{"compound": "LiBeAs", "space_group": "P4/nmm", "method": "PBEsol", "remark": "without LO-TO splitting", "maximum zone-center phonon frequency (no LO-TO splitting) [cm⁻¹]": 564}
{"compound": "CaPd", "space_group": "Pm-3m", "system": "on the lattice of CaCd", "method": "PBEsol", "elastic stiffness c44 [GPa]": 10.22, "Drude ħω_p (rms average over x, y and z) [eV]": 4.402, "mean ρ_0 × λ over crystal directions [10⁻¹⁶ Ω m²]": 18.49, "Poisson's ratio (Voigt–Reuss–Hill average)": 0.211, "longitudinal sound velocity v_l (polycrystalline) [km s⁻¹]": 2.685, "speed of sound (shear waves, polycrystal) [km s⁻¹]": 1.626}
{"compound": "cubic trilithium antimonide", "system": "-1.6% uniaxial strain along [110]", "method": "MACE-MPA-0 (machine-learned potential)", "strain energy [meV/atom]": 0.935, "uniaxial tensile stress (negative in compression) [GPa]": -1.061}
{"compound": "metallic silver", "space_group": "Fm3̄m", "system": "+1.5% shear strain between [001] and [110]", "method": "PBEsol", "electron-phonon mass enhancement parameter λ": 0.122, "electronic mean free path at T = 300 K [nm]": 52.60, "lab value": "unstrained Ag (Fm-3m): electron–phonon coupling constant = 0.11 (tunnelling)"}